MACE-MPA-0 (machine-learned potential) gives AlCoSi (P21/m) (at 6 GPa) (remark: without LO-TO splitting) a maximum zone-center phonon frequency (no LO-TO splitting) of 442 1/cm.

r2SCAN predicts that ordered Ba0.5Ca0.5Mg (P4/mmm) (on the lattice of BaSrMg2) (remark: without LO-TO splitting) has a maximum zone-center phonon frequency (no LO-TO splitting) of 162 1/cm.

r2SCAN gives SnSiO4 (Cmmm) (+3% shear strain between [001] and [010]) (remark: without LO-TO splitting) a maximum zone-center phonon frequency (no LO-TO splitting) of 860 1/cm.

r2SCAN predicts that Lu2PdAg (P4/mmm) (+1.5% uniaxial strain along [110]) (remark: without LO-TO splitting) has a maximum zone-center phonon frequency (no LO-TO splitting) of 127 1/cm.

PBEsol predicts that Ag2SrBaTe2F2 (P4mm) (remark: without LO-TO splitting) has a maximum zone-center phonon frequency (no LO-TO splitting) of 244 1/cm.

PBEsol predicts that α-VIr (Cmmm) (-1% uniaxial strain along [100]) (remark: without LO-TO splitting) has a maximum zone-center phonon frequency (no LO-TO splitting) of 344 1/cm.

HSE06 predicts that Ag2CdZrS4 (I-42m) (-0.5% biaxial strain in the (100) plane) (remark: without LO-TO splitting) has a maximum zone-center phonon frequency (no LO-TO splitting) of 367 1/cm.

r2SCAN gives AlZn3 (Imm2) (remark: without LO-TO splitting) a maximum zone-center phonon frequency (no LO-TO splitting) of 303 1/cm.